First-principles data

Ag₂SnCdCl₆ [R3, no. 146] was studied in LDA, where its bulk modulus equals 52 GPa.

Within N12, Li₂BaSrP₂ [P-3m1, no. 164] is found to have a bulk modulus of 44 GPa.

Within PBEsol, Cs₂AcLaSe₄ [P2/m, no. 10] is found to have a bulk modulus of 33 GPa.

Within PET-OMat-S (machine-learned potential), ZrRu₂Si₂ [I4/mmm, no. 139] is found to have a bulk modulus of 186 GPa.

ordered Mg₀.₂₅Cd₀.₇₅Te [I-42m, no. 121] was studied in PBEsol, where its bulk modulus equals 40 GPa.

SrSnWO₆ [P312, no. 149] was studied in vdW-DF2, where its bulk modulus equals 85 GPa.

In₄As₂NP [Cm, no. 8] was studied in PBEsol, where its bulk modulus equals 67 GPa.

Within HSE06, In₂Ga₂As₃Sb [Amm2, no. 38] is found to have a bulk modulus of 58 GPa.